DFT results

When cubic lead(II) zirconate (under 2 GPa) is calculated with GGA-PBE, the calculated lowest direct bandgap is 2.459 eV.